PET-OMat-S (machine-learned potential) predicts that In substituting for W in a sheet of WMoSSe3 (1 in 6) has a substitution energy of 3.35 eV. DFT (PBEsol) predicts that Co substituting for Si in Pd3Ni3GeSi2 (P31m) (1 in 6) has a substitution energy of 2.92 eV. r²SCAN+D3(BJ)-ATM gives F_{O} (site 3 of 4) in strontium tetraborate (Pmn2_1) (1 in every 28 substituted) (remark: doubtful: it includes the strain energy of another functional's geometry) a substitution energy of 3.96 eV. r2SCAN meta-GGA predicts that Zr_{Hf} in HfIrRhSn (I-4m2) (1 in every 8 substituted) has a substitution energy of 0.01 eV.